CH2CH2OH adsorbate on Ru(0001) precovered with ethylcyclopentadienyl at an areal density of 1.9 nm⁻², 1.59 nm² cell; rev-vdW-DF2; intra-adsorbate O–H bond length: 0.98 Å
Nb4N3 (I4/mmm, tetragonal), Co_{i} defect; RPBE on r2SCAN geometries (remark: not checked against measurements); impurity formation energy of Co with μ_Co = E_bulk(Co): 2.38 eV
cleavage of the Te(SH)–H bond in gas-phase TeH(SH); CCSD(T)//ωB97X-D3(BJ) (remark: not checked against measurements); BDE(0 K): 2.58 eV
Ag3 cluster adsorbed on the bare TiN(111) surface with Ti termination, lowest form found, unreacted with the surface; RPBE (remark: the same calculation in r2SCAN+rVV10 missed its lab check; the program warned about an electronic state; the slab's magnetism may be an artefact); island binding energy per atom with respect to well-separated adatoms (> 0 if bound): 0.02 eV; energy required to detach a single atom from the cluster onto the bare surface as an isolated adatom: 0.01 eV
aqueous equilibrium [Ag(NH3)2]⁺ + NH3 ⇌ [Ag(NH3)3]⁺; DLPNO-CCSD(T)/CBS//B3LYP-D4 plus ωB97M-V/SMD solvation with no outer waters (remark: the same calculation in ωB97M-V/SMD missed its lab check; the method's mean absolute error on like measurements is 9.5 log units); lg K for complex formation at 25 °C: -2.4
gaseous Ir(CH3CH(CH3)O)F5; PBE0-D3(BJ)//ωB97X-D3(BJ) (remark: the doublet is spin-contaminated, so the true gap may be twice this; strong spin-orbit coupling is left out); energy of the doublet relative to the quartet: 35.9 kJ/mol
Ni(111) with adsorbed BOC(CH3)(CHC(CH3)(O)); rev-vdW-DF2 (remark: some starts fell apart, so it may be short-lived); nearest surface Ni distance from adsorbate B: 1.93 Å; nearest surface Ni distance from adsorbate C: 2.00 Å; nearest surface Ni distance from adsorbate O: 1.97 Å; intra-adsorbate B–O bond length: 1.36 Å; largest O-C bond length inside the adsorbate: 1.44 Å; longest intra-adsorbate C-C bond length: 1.51 Å
gas-phase dissociation AlMe(OMe) → Al(OMe) + CH3; CCSD(T)//ωB97X-D3(BJ) (remark: not checked against measurements); BDE(0 K): 1.33 eV